AlKO<sub>2</sub> (C2) by DFT (PBEsol) => mean distance between the oxygen site and the 2 closest atoms 1.786 Å